First-principles data

LAK on r2SCAN geometries run on low-density non-crystalline InGaZnO4 (mass density 5.53 g/cm³), Ga atom (neighbours O at 1.84, 1.89, 2.03 and 2.09 Å; H at 1.62 Å; nearest metal Zn at 2.80 Å; 1.62 Å from the defect) at interstitial H (charge -1; as H on metal; nearest metals Ga at 1.6 Å, Zn at 2.0 Å, Ga at 2.6 Å, Zn at 3.1 Å and In at 3.2 Å) (remark: such values missed their lab check; a learned potential made the glass; usually not the lowest form at this charge) finished: NQCC C_Q for Ga-71 = 22.1 MHz, EFG asymmetry parameter η = 0.87